NiCu5Al6 in Cmmm, (010) surface, film thickness 6.2 Å; HSE12s; theoretical band gap: 0.00 eV
MoPd4 in R-3m, (10-11) surface, film thickness 7.1 Å; HSE06; theoretical band gap: 0.00 eV
NaLiBe2P2 in P-3m1, (11-20) surface, film thickness 3.6 Å; HSE06; theoretical band gap: 2.64 eV
Mg4ScRh5 in P4/mmm; r2SCAN+SOC; theoretical band gap: 0.00 eV
Ge2Si10H3, atomically thin sheet, Br substituted for the outermost H atoms; PBEsol; theoretical band gap: 0.45 eV
Sc4ZrRh5 in P4/mmm, (110) surface, film thickness 6.8 Å; HSE06; theoretical band gap: 0.00 eV
Pt5Ni4Cu in P4/mmm; r²SCAN; theoretical band gap: 0.00 eV
La4Ag2O in I4/mmm, (001) surface, 15.1 Å film; HSE06; theoretical band gap: 0.00 eV